Computed values

Task: estimate the r2SCAN result for Co at the coincidence interface of Ir(111) with Ti(0001) (one solute atom per 1.02 nm², matched at 16:13 surface cells, rotated by 13.9°, Ti strained by 2.7% and 2.7%) (remark: not checked against measurements; an idealized interface, with no sites tried inside the Ti; the interface's composition is only metastable; a lower structure may exist; the conductor would break within itself first).
Answer: segregation energy E_seg^surf for the Ti free surface exposed by fracture, measured from a substitutional bulk Ir site (< 0 if bound) 0.12 eV